Formula; Case; Functional; Remark; Result
the reaction Ni(CH3N(CH3)CHCH(CH3)O)* → Ni* + CH3N(CH3)CHCH(CH3)O* on Ni/Si-terminated NiSi(111); -; r²SCAN+rVV10//rev-vdW-DF2; the same calculation in rev-vdW-DF2 missed its lab check; activation barrier relative to the adsorbed reactant 0.84 eV
reaction MoCpCl* → Mo(Cp)* + Cl* on Mo(110); -; RPBE//rev-vdW-DF2; -; activation barrier relative to the adsorbed reactant 0.43 eV
fragmentation of surface-bound SiHOCH(CH2N(CH3)2)(CH3) into SiH and 1-dimethylamino-2-propanolate (dmap) adsorbates on NiSi2(111) with silicon termination; dmap: 1-dimethylamino-2-propoxide; optB88-vdW//rev-vdW-DF2; the same calculation in rev-vdW-DF2 missed its lab check; activation barrier relative to the adsorbed reactant 0.19 eV
the reaction Mo(NH3)Cl4* → MoCl4* + NH3* on Mo/N-terminated β-Mo2N(001); -; rev-vdW-DF2; "this method missed its lab check; only an estimate, as no saddle converged"; activation barrier relative to the adsorbed reactant 1.15 eV
CH3NH_ads → CH2NH_ads + H_ads on aluminum-terminated Al3Ta(110); -; r²SCAN+rVV10//rev-vdW-DF2; the same calculation in rev-vdW-DF2 missed its lab check; activation barrier relative to the adsorbed reactant 1.92 eV
dissociation of adsorbed cyclo[CCCH2CH2CHCHCHCH2] into cyclo[CCCH2CHCHCHCHCH2]* and H* on Al/Ir-terminated IrAl(110); -; RPBE//rev-vdW-DF2; -; activation barrier relative to the adsorbed reactant 0.81 eV
surface reaction SiHF2_ads → SiF2_ads + H_ads on single-crystal Ru(0001); -; rev-vdW-DF2; this method missed its lab check; activation barrier relative to the adsorbed reactant 0.01 eV
HCHO(ads) → HCO(ads) + H(ads) on tetragonal MoSi2(110) (Mo/Si termination); -; RPBE//rev-vdW-DF2; -; "activation barrier relative to the adsorbed reactant 0.59 eV; energy of the activated complex relative to the reactant in the gas phase -0.49 eV"
SiH3N(C(CH3)(NCH(CH3)2))(CH(CH3)2)* → SiH2N(C(CH3)(NCH(CH3)2))(CH(CH3)2)* + H* on Si-terminated CoSi2(111); -; RPBE//rev-vdW-DF2; the reactant is unbound in this method, so this means little; activation barrier relative to the adsorbed reactant 0.54 eV
the reaction Ir(C2H4)* → Ir* + C2H4* on Ir(111) precovered with 3.9 I per nm²; 1.03 nm² cell; RPBE//rev-vdW-DF2; DFT didn't follow the whole path; "activation barrier relative to the adsorbed reactant 1.55 eV; ETS − E(separately adsorbed products) 0.75 eV"
bond scission in TiI3* yielding TiI2* + I* on Si-terminated TiSi(210) (axes chosen so that b < c < a); -; RPBE//rev-vdW-DF2; the top lies below the separated reactants or products; activation barrier relative to the adsorbed reactant 0.39 eV
reaction Al(acac)Cl2* → Al(acac)Cl* + Cl* on Al-terminated θ-CuAl2(001); acac: acetylacetonate; r²SCAN+rVV10//rev-vdW-DF2; "the same calculation in rev-vdW-DF2 missed its lab check; an adsorbate has partly split"; activation barrier relative to the adsorbed reactant 0.20 eV
surface reaction CH3NHCH_ads → CH3NHC_ads + H_ads on single-crystal Rh(111); -; optB88-vdW//rev-vdW-DF2; the same calculation in rev-vdW-DF2 missed its lab check; activation barrier relative to the adsorbed reactant 0.59 eV
the reaction NiI* → Ni* + I* on Ni(111); -; rev-vdW-DF2; this method missed its lab check; activation barrier relative to the adsorbed reactant 0.14 eV
reaction Ir(acac)* → Ir* + acac* on Si-terminated IrSi(011) (axes b < a < c); acac: acetylacetonate; RPBE//rev-vdW-DF2; the barrier may be too low, as DFT didn't follow the whole path; activation barrier relative to the adsorbed reactant 0.76 eV
CHCHCHC_ads → CHCHCH_ads + C_ads step on Si-terminated TiSi2(111) with the C54 structure; -; rev-vdW-DF2; "this method missed its lab check; the surface itself rearranges; the saddle has no imaginary mode on a rigid slab; the barrier may be too low, as DFT didn't follow the whole path"; activation barrier relative to the adsorbed reactant 1.39 eV
reaction Ru(tmm)(CO)* → Ru(tmm)* + CO* on Al-terminated RuAl(100); tmm: trimethylenemethane; rev-vdW-DF2; this method missed its lab check; activation barrier relative to the adsorbed reactant 1.48 eV
N loss from Ta(CH3)2NCl2* to give Ta(CH3)2Cl2* and N* on N-terminated ε-TaN(10-11); -; optB88-vdW//rev-vdW-DF2; "the same calculation in rev-vdW-DF2 missed its lab check; a lower path, on which other bonds change too, may exist; the barrier may be too low, as DFT didn't follow the whole path"; activation barrier relative to the adsorbed reactant 1.50 eV
the reaction Al(CH3)3I* → Al(CH3)3* + I* on Cu(111); -; r²SCAN+rVV10//rev-vdW-DF2; "the same calculation in rev-vdW-DF2 missed its lab check; an adsorbate has partly split; only an estimate, as no saddle converged"; activation barrier relative to the adsorbed reactant 0.10 eV